[PBEsol] SrZnAsF (space group #129) (remark: doubtful): lattice parameter c = 9.026 Å
[AM05] CsKS2 (space group Imm2), on the lattice of CsRbS2: calculated E_g^dir = 2.106 eV